Simulation summary

Within PBEsol ΔSCF on r2SCAN+rVV10 geometries, a Si atom (bonded to 3 H and N, and to 2 Mo of the surface) of intact adsorbed SiH3(NEt2) on bare Mo(110) (coverage 0.89 per nm²) (remark: its lab check passed, but had no case like this; at best metastable, as a reacted form is lower) is found to have a Si 2p3/2 binding energy (referenced to the Fermi level, calibrated to one measured line) of 100.32 eV.

A surface Si atom (bonded to Si and 2 Ge, and to O of the adsorbate; 1.5 Å below the adsorbate-free surface's top heavy atom) beside reacted AlMe2(OiPr) (turned into C5H14AlO2 (with OH from the slab, on Si)) on OH/H-terminated Si0.5Ge0.5(100) (OH on Si and H on Ge of each dimer, alternating sides along the row) (θ = 0.82 nm⁻²) was studied in r2SCAN ΔSCF on r2SCAN+rVV10 geometries (remark: its lab check passed, but had no case like this; one random arrangement of the alloy; other products may be lower), where its EB(Si 2p3/2) (adsorbate-free surface E_vac = 0, calibrated to one experimental line) equals 104.81 eV, its Si 2p3/2 relative binding energy (substrate line set to zero) equals 1.17 eV, its Si 2p3/2 XPS shift due to initial-state effects, measured from the substrate's own peak equals 0.93 eV and its final-state term of ΔEB(Si 2p3/2) relative to the substrate peak equals 0.24 eV.

A Si atom (in a molecule with no bond to the surface; bonded to O and 3 C) of intact adsorbed SiMe3(OMe) on 0.25 ML O(hcp)/Ru(0001)-(2×2) (θ = 0.99 nm⁻²) was studied in PBEsol ΔSCF on r2SCAN+rVV10 geometries (remark: its lab check passed, but had no case like this; the hole is probably overscreened in this small cell), where its Si 2p3/2 binding energy (referenced to the Fermi level, calibrated to one measured line) equals 100.88 eV.

Within HSE06 ΔSCF on r2SCAN+rVV10 geometries, a surface Si atom (bonded to H and 2 Si, and to P of the adsorbate; 1.5 Å below the adsorbate-free surface's top heavy atom) beside reacted PCl3 (split into Cl2P (on Si) and Cl (on Si)) on Si(100)-(2×1):H,OH with one of each on every dimer and all OH along the same edge of the row (θ = 0.85 nm⁻²) (remark: its lab check passed, but had no case like this; the surface is metastable, as it has a lower form; other products may be lower) is found to have an EB(Si 2p3/2) (adsorbate-free surface E_vac = 0, calibrated to one experimental line) of 104.18 eV and a Si 2p3/2 relative binding energy (substrate line set to zero) of 0.50 eV.